Formula & Symmetry & System & Method & Remark & Energy of substitution [eV] \\
\hline
ordered InAs$_{0.5}$P$_{0.5}$ & P3m1 & indium-site cadmium (next to 1 As and 3 P), on 1 of 18 sublattice sites & GGA-PBEsol & - & 0.75 \\
ordered CaInSb$_{0.25}$As$_{0.75}$ & R3m & antimony-site phosphorus, on 1 of 4 sublattice sites & GGA-PBEsol & - & -0.31 \\
ordered In$_{0.25}$Ga$_{0.5}$Al$_{0.25}$As & R3m & arsenic-site antimony (next to 4 Ga), on 1 of 16 sublattice sites & GGA-PBEsol & doubtful: it includes the strain energy of another functional's geometry & 0.47 \\
ordered W$_{0.5}$Mo$_{0.5}$S$_{1.5}$Te$_{0.5}$ & P3m1 & tungsten-site bismuth (next to 3 S and 3 Te), on 1 of 6 sublattice sites & SevenNet-0+D3(BJ) (machine-learned potential) & - & 2.73 \\
ordered AlP$_{0.5}$As$_{0.5}$ & P$\bar{4}$m2 & phosphorus-site nitrogen, on 1 of 8 sublattice sites & GGA-PBEsol & doubtful & -0.23 \\
IGZO (InGaZnO$_{4}$) & R3m & zinc-site antimony, on 1 of 4 sublattice sites & PBEsol+D3(BJ) & doubtful: it includes the strain energy of another functional's geometry & 2.60 \\
Cu$_{3}$Ca$_{2}$SrO$_{6}$ & P2/m & oxygen-site chlorine (site 1 of 2), on 1 of 12 sublattice sites & GGA-PBE & - & 1.69 \\
RuBiO$_{3}$ & R3c & bismuth-site lead, on 1 of 6 sublattice sites & r²SCAN & - & -0.29 \\
zinc thiogallate (ZnGa$_{2}$S$_{4}$) & - & zinc-site copper in a sheet, on 1 of 4 sublattice sites & LDA & doubtful: it includes the strain energy of another functional's geometry & 1.18 \\
Rb$_{2}$SbCl$_{6}$ & Fm$\bar{3}$m & chlorine-site bromine, on 1 of 24 sublattice sites & PBE+D3(BJ) & doubtful: it includes the strain energy of another functional's geometry & 0.23 \\
Ga$_{5}$InN$_{6}$ & R3 & nitrogen-site phosphorus (site 2 of 4), on 1 of 12 sublattice sites & PBE+D3(BJ) & doubtful: it includes the strain energy of another functional's geometry & 0.84 \\
ThBiSe & P4/nmm & Y substituting for Th, 1 in 8 & r²SCAN & doubtful & -0.59 \\